Calculated properties

1. AlB2-type MoB2, K_Mo, 1 in 8: r2SCAN+SOC density of states within about 0.4 eV of the Fermi energy 0.403 states/eV per atom
2. (100) KCd2F5 surface (Immm), 7.0 Å film: HSE06 calculated E_g 5.4 eV
3. Ga4TeSe2S (Pm): rev-vdW-DF2 bulk modulus B_0 28 GPa
4. Ti3Cu2Al4 (C2/m): HSE06 calculated E_g 0.0 eV
5. (010) Ca4AuSnN2 surface (Amm2), 8.7 Å film: HSE06 density of states within about 0.2 eV of the Fermi energy 0.314 states/eV per atom
6. (10-10) PtCu4Ga surface (P-3m1), 7.2 Å film: SG4 workfunction 4.8 eV
7. Pt2Al, (100) film, about 11 Å thick, with Ir for the outermost Pt: HISS calculated E_g 0.0 eV
8. Ta3W2N5 (P-6m2), neutral V_N (site 3 of 3), 40-atom cell: r2SCAN average outward breathing displacement of the defect's nearest neighbours -0.003 Å, maximum displacement of a host atom from its unrelaxed position 0.046 Å
9. CdZn3S2Se2 (Cm), Au substituting for Cd, 1 in 4: PET-OMat-S+D3(BJ) (machine-learned potential) ΔE_sub 1.9 eV
10. In4GaP2As3 (P1), neutral V_P (next to 1 Ga and 3 In), 30-atom cell, from the pure elements: r2SCAN formation energy E_f 3.0 eV
11. HfVSe4 (P2_1/m), 2D sheet, 1 layer: r2SCAN+D3(BJ) enthalpy of formation -1.1 eV/atom
12. (010) BaSn2Te3 surface (P-1), 14.0 Å film: PET-OMAD-S (machine-learned potential) surface energy σ 0.3 J m-2